Calculated properties

1. slab of Pca2_1 Hf0.5Zr0.5O2(111) in contact on both sides with the (111) surface of short-circuited iridium electrodes, 6 cation planes thick, ordered alloy, fcc Ir strained to fit the film, abrupt single-domain model, polarization counted from cubic fluorite, with 1 O removed for each outermost cation at its top interface: TASK on r²SCAN+rVV10 geometries (remark: not checked against measurements) ΔΦ_Bn (mean of top and bottom interfaces, up minus down polarization) -0.29 eV
2. a shorted capacitor of wurtzite Al0.67Sc0.33N (0001) on Ti-ended TiN(111) and under W(110), 8 cation planes thick, ordered alloy with zigzag chains of the rarer cation, rock-salt TiN and bcc W strained to fit the film, abrupt single-domain model: RPBE on r²SCAN+rVV10 geometries (remark: not checked against measurements; the bottom electrode is strained by up to 5.6%) ΔΦ_Bn (mean of top and bottom interfaces, up minus down polarization) -0.29 eV, ΔE (P_up state minus P_down state) -0.98 J/m2
3. (0001)-oriented wurtzite AlN between short-circuited titanium-terminated TiN(111) electrodes, 8 cation planes thick, rock-salt TiN strained to fit the film, abrupt single-domain model, with 2/3 N added for each outermost cation at its top interface: TASK on r²SCAN+rVV10 geometries (remark: not checked against measurements; an electrode reconstructed) ΔΦ_Bn (mean of top and bottom interfaces, up minus down polarization) -0.42 eV
4. shorted MIM capacitor with a wurtzite Al0.67Sc0.33N(0001) dielectric and Mo(110) electrodes, 8 cation planes thick, ordered alloy with zigzag chains of the rarer cation, bcc Mo strained to fit the film, abrupt single-domain model, with 1/3 N added for each outermost cation at its top interface: r²SCAN+rVV10 (remark: not checked against measurements; an electrode reconstructed) ΔΦ_Bn (mean of top and bottom interfaces, up minus down polarization) 0.01 eV, ΔE (P_up state minus P_down state) -0.71 J/m2, V_TE at which both polarities are equally favorable in energy (first-order estimate) 0.32 V